PBE0-D3(BJ) run on gas-phase reaction Al(NH2)2(NMe2) → Al(NH2)(NMe2) + NH2 finished: R(Al-N_LG) in the reactant, LG = leaving group = 1.771 angstrom, Wiberg-Mayer bond order to the leaving group (total) = 0.89, relaxed bond force constant k_relaxed for the bond that dissociates = 384 N/m, sum of Bader atomic charges over the leaving ligand in the reactant = -0.82 e, electronic dissociation energy to unrelaxed fragments = 444 kJ mol⁻¹
PBE0-D3(BJ) run on gas-phase reaction AlF3(NMe3) → AlF3 + NMe3 finished: R(Al-N_LG) in the reactant, LG = leaving group = 1.984 angstrom, Wiberg-Mayer bond order to the leaving group (total) = 0.39, relaxed bond force constant k_relaxed for the bond that dissociates = 161 N/m, sum of Bader atomic charges over the leaving ligand in the reactant = 0.06 e, electronic dissociation energy to unrelaxed fragments = 239 kJ mol⁻¹
PBE0-D3(BJ) run on gas-phase reaction AlCl2(NHiPr) → AlCl2 + NHiPr finished: R(Al-N_LG) in the reactant, LG = leaving group = 1.746 angstrom, Wiberg-Mayer bond order to the leaving group (total) = 0.94, relaxed bond force constant k_relaxed for the bond that dissociates = 429 N/m, sum of Bader atomic charges over the leaving ligand in the reactant = -0.77 e, electronic dissociation energy to unrelaxed fragments = 418 kJ mol⁻¹
PBE0-D3(BJ) run on gas-phase reaction AlH2(hmds) → AlH2 + hmds, hmds: bis(trimethylsilyl)amido finished: R(Al-N_LG) in the reactant, LG = leaving group = 1.791 angstrom, Wiberg-Mayer bond order to the leaving group (total) = 0.88, relaxed bond force constant k_relaxed for the bond that dissociates = 340 N/m, sum of Bader atomic charges over the leaving ligand in the reactant = -0.81 e, electronic dissociation energy to unrelaxed fragments = 470 kJ mol⁻¹
PBE0-D3(BJ) run on gas-phase reaction Al(NHMe)3 → Al(NHMe)2 + NHMe finished: R(Al-N_LG) in the reactant, LG = leaving group = 1.773 angstrom, Wiberg-Mayer bond order to the leaving group (total) = 0.87, relaxed bond force constant k_relaxed for the bond that dissociates = 381 N/m, sum of Bader atomic charges over the leaving ligand in the reactant = -0.82 e, electronic dissociation energy to unrelaxed fragments = 406 kJ mol⁻¹